DFT results

Compound & System & Functional & Remark & Core-level C 1s binding-energy shift (relative to C bonded to 3 H and C in gaseous Al(NEt2)3) [eV] & Initial-state part of the C 1s shift (relative to C bonded to 3 H and C in gaseous Al(NEt2)3) [eV] & Final-state (screening) part of the C 1s shift (relative to C bonded to 3 H and C in gaseous Al(NEt2)3) [eV] \\
\hline
α-cristobalite SiO2(101) slab with single (Q3) silanols at a coverage of 4.9 nm⁻² & C atom (bonded to 3 H and C; one of 6 alike) of intact adsorbed Al(NEt2)3, coverage 0.61 per nm² & r2SCAN ΔSCF on r2SCAN+rVV10 geometries & not checked against measurements; at best metastable, as a reacted form is lower & -0.21 & 0.38 & -0.59 \\